Computed values

r²SCAN+rVV10 predicts that monoclinic Ta3Te5 (C2/m) has a volume of 26.4 Å³/atom. r²SCAN+rVV10 predicts that orthorhombic Ga4Al2Te3S3 (Cmc21) has a net moment of 0.00 μB/atom. r²SCAN+U predicts that monoclinic TiRuO4 (Cc) has a bulk modulus of 249 GPa. r²SCAN+rVV10 predicts that rhombohedral MnFeSnSe3 (R3m) has a volume of 25.1 Å³/atom.